Formula & Space group & Theory & Result \\
\hline
orthorhombic ordered Mg$_{0.25}$Zn$_{0.75}$O & Pmn2$_1$, no. 31 & Meep, on r2SCAN with the gap of HSE06 & wire-grid polarisation extinction ratio for 248 nm light 4.6 dB; wire grid polarizer transmission (248 nm) 77 % \\
monoclinic SnZnCu$_2$TeSe$_3$ & Cm, no. 8 & DFT-r2SCAN & mean atomic volume 24.4 Å3/atom \\